compound & symmetry & system & functional & ionization energy [eV] \\
\hline
CdHfS$_{3}$ (0001) & R$\bar{3}$ & - & DFT (r2SCAN) & 6.54 \\
SrSnTeO$_{6}$ (0001) & P312 & - & DFT (r2SCAN) & 4.90 \\
Tl$_{2}$GaAlTe$_{4}$ (110) & I$\bar{4}$2m & - & DFT (r2SCAN) & 4.69 \\
metamunirite (sodium trioxovanadate(V)) & - & (100) slab & r2SCAN+rVV10 & 6.84 \\